With DFT-r2SCAN, we obtain for a (011) slab of Cu2Sc6O [P2_1/c, no. 14] a surface energy σ of 1.56 J m⁻².

With DFT-r2SCAN, we obtain for a (0001) slab of Bi2MnY6 [P-62m, no. 189] (slab: large) an adsorption energy of CH3 calculated with the r²SCAN functional of -0.35 eV.

With DFT-r2SCAN, we obtain for Sc2Ba2O5 [Pbam, no. 55] a volumetric mass density of 5.24 g/cm³, an E_hull (compound itself excluded from the hull) of 18 meV per atom and an atomisation energy per atom of 6.35 eV per atom.

With DFT-r2SCAN, we obtain for a (11-1) slab of CaS2O7 [P2_1/c, no. 14] a surface energy σ of 0.40 J m⁻².

With DFT-HSE06, we obtain for TiBa4As4 [P-43n, no. 218] a calculated energy gap of 1.62 eV.

With DFT-r2SCAN, we obtain for WC [Fm-3m, no. 225] a volumetric mass density of 15.65 g/cm³, an atomisation energy per atom of 7.48 eV per atom and a Fermi-level density of states of 0.498 per eV per atom. In the lab, WC (P-6m2) shows a density of 15.5 g/cm³ (ceramic, typical value). In the lab, WC (hexagonal, P-6m2) shows a cohesive energy of 8.31 eV per atom (atomization energy from thermochemical data at 298 K).

Calculations on MoV2O8 [Cmm2, no. 35] with DFT-HSE06 yield a calculated energy gap of 2.12 eV.

With DFT-r2SCAN, we obtain for a (110) slab of Pt4Rh4V [I4/mmm, no. 139] a surface energy σ of 2.09 J m⁻².